DFT results

According to transition-state theory on r2SCAN+rVV10, the reaction N-H* + HfCp(NMe2)3 → N-Hf(C5H5)(NMe2)2* + HNMe2 (HfCp(NMe2)3 = (cyclopentadienyl)tris(dimethylamido)hafnium) at a full inhibitor layer of butanoic acid (bound by nPrCOOH + NH2* → C4H7O2* + NH3; 4.3 per nm²) on amorphous Si3N4 with 4.3 NH2 and 4.3 NH per nm² (1.16 nm² cell, gas at 10 Pa) (remark: not checked against measurements; from a constrained structure, not a true saddle; its edge-sharing tetrahedra may be unusually reactive; one patch of a glass that a learned potential made; the slab has a lower form; with estimated vibrations) has an activation energy of the reaction from the adsorbed state, from the local Arrhenius slope at 250 °C of 5.46 eV, a log10(A / s⁻¹) for the reaction from the adsorbed state at 250 °C of 11.0, a log10 of the rate constant from the adsorbed state in s⁻¹ at 250 °C of -41.7 and a lg of the reactive collision probability at the surface at 250 °C of -53.4.

According to transition-state theory on HSE06-D3(BJ)//r2SCAN+rVV10, the reaction O-H* + SiMe3(NMe2) → O-SiMe3* + HNMe2 (SiMe3(NMe2) = (dimethylamino)trimethylsilane) on hydroxylated m-HfO2(-111) (2.3 terminal OH/nm², 2.3 bridging OH/nm²) (in-plane cell area 1.31 nm², pressure of the gas 10 Pa) (remark: r2SCAN+rVV10 missed its lab check on sticking probabilities; the adsorbed and transition states count from slightly different forms of the surface; the reference surface relaxed to a lower form) has an activation energy of the reaction from the adsorbed state, from the local Arrhenius slope at 250 °C of 0.79 eV and a log10 of the rate constant from the adsorbed state in s⁻¹ at 250 °C of 5.1.

According to transition-state theory on r2SCAN+rVV10, the reaction [C6H14Si]H* + RuO4 → [C6H14Si]ORuO2(OH)* at a full inhibitor layer of butyl(dimethylamino)dimethylsilane (bound by SiMe2(nBu)(NMe2) + H* → SiC6H15* + C2H7N; 0.7 per nm²) on methyl-functionalized amorphous SiO2 (model of SiOCH) with 2.8 Si-CH3/nm² and 1.4 OH/nm² (in-plane cell area 1.45 nm², pressure of the gas 10 Pa) (remark: not checked against measurements; one patch of a glass that a learned potential made; the slab may have a lower form; with estimated vibrations) has an activation energy of the reaction from the adsorbed state, from the local Arrhenius slope at 250 °C of 0.99 eV, a log10(A / s⁻¹) for the reaction from the adsorbed state at 250 °C of 12.6, a log10 of the rate constant from the adsorbed state in s⁻¹ at 250 °C of 3.1, a log k_b (base 10, backward reaction, s⁻¹) at 250 °C of -2.7 and a lg of the reactive collision probability at the surface at 250 °C of -8.4.

According to transition-state theory on rev-vdW-DF2//r2SCAN+rVV10, the reaction RuO4 → RuO3* + O* at a full inhibitor layer of CF3COOH (bound by CF3COOH → C2O2F3* + ½ H2; 5.6 per nm²), less one molecule per cell, on pristine (100) surface of TiN (in-plane cell area 1.78 nm², pressure of the gas 10 Pa) (remark: not checked against measurements; with estimated vibrations) has an activation energy of the reaction from the adsorbed state, from the local Arrhenius slope at 250 °C of 1.04 eV, a log10 of the rate constant from the adsorbed state in s⁻¹ at 250 °C of 3.2, a log k_b (base 10, backward reaction, s⁻¹) at 250 °C of 10.1 and a log10 of the forward rate per site in s⁻¹ at 250 °C, ignoring the reverse reaction of 3.1.

According to transition-state theory on optB88-vdW//r2SCAN+rVV10, the reaction O-H* + MoCl5 → O-MoCl4* + HCl at a full inhibitor layer of aniline (bound by aniline + OH* → C6H6N* + H2O; 2.3 per nm²), less one molecule per cell, on m-ZrO2(-111) hydroxylated with 4.5 bridging OH nm⁻² (in-plane cell area 1.33 nm², pressure of the gas 10 Pa) (remark: not checked against measurements; its electronic state is in doubt; with estimated vibrations) has an activation energy of the reaction from the adsorbed state, from the local Arrhenius slope at 400 °C of 0.68 eV, a log10 of the rate constant from the adsorbed state in s⁻¹ at 400 °C of 8.5, a log k_b (base 10, backward reaction, s⁻¹) at 400 °C of 5.3 and a lg of the reactive collision probability at the surface at 400 °C of 0.0.

According to transition-state theory on r2SCAN+rVV10, the reaction Si-H* + Ru(dmpd)2 → Si-Ru(dmpd)* + Hdmpd (with further changes of bonds; Ru(dmpd)2 = bis(2,4-dimethylpentadienyl)ruthenium) on H-capped silicon (100)-(2×1) surface, one H on each atom of the dimers (in-plane cell area 1.18 nm², pressure of the gas 10 Pa) (remark: this method missed its lab check on sticking probabilities; a lower path may exist; crowded by its periodic images; the saddle may be that of another motion; with estimated vibrations) has an activation energy of the reaction from the adsorbed state, from the local Arrhenius slope at 250 °C of 1.37 eV, a log10(A / s⁻¹) for the reaction from the adsorbed state at 250 °C of 9.9, a log10 of the rate constant from the adsorbed state in s⁻¹ at 250 °C of -3.3, a log k_b (base 10, backward reaction, s⁻¹) at 250 °C of 0.1 and a lg of the reactive collision probability at the surface at 250 °C of -16.2.

At the transition-state theory on r2SCAN+rVV10 level, the reaction Hf(MeCp)2Me(OMe) → C14H19HfO* + H* (by C-H scission; Hf(MeCp)2Me(OMe) = methoxo(methyl)bis(methylcyclopentadienyl)hafnium) at a full inhibitor layer of ethanol (bound by EtOH → C2H5O* + ½ H2; 6.7 per nm²), less one molecule per cell, on clean tungsten (110) surface (in-plane cell area 1.48 nm², pressure of the gas 10 Pa) (remark: not checked against measurements; the reference layer relaxed to a lower form; with estimated vibrations) shows an activation energy of the reaction from the adsorbed state, from the local Arrhenius slope at 250 °C of 1.80 eV, a log10(A / s⁻¹) for the reaction from the adsorbed state at 250 °C of 10.7, a log10 of the rate constant from the adsorbed state in s⁻¹ at 250 °C of -6.6 and a lg of the reactive collision probability at the surface at 250 °C of -19.6.

At the transition-state theory on optB88-vdW//r2SCAN+rVV10 level, the reaction Ru(EtCp)2 → C14H17Ru* + H* (by C-H scission; Ru(EtCp)2 = bis(ethylcyclopentadienyl)ruthenium) at a full inhibitor layer of acetic acid (bound by AcOH → C2H3O2* + ½ H2; 6.7 per nm²), less one molecule per cell, on clean copper (111) surface (in-plane cell area 1.48 nm², pressure of the gas 10 Pa) (remark: not checked against measurements; an unconfirmed saddle; the inhibitors move aside, over an unknown barrier; with estimated vibrations) shows an activation energy of the reaction from the adsorbed state, from the local Arrhenius slope at 250 °C of 1.73 eV, a log10 of the rate constant from the adsorbed state in s⁻¹ at 250 °C of -2.8, a log k_b (base 10, backward reaction, s⁻¹) at 250 °C of 9.9 and a lg of the reactive collision probability at the surface at 250 °C of -13.6.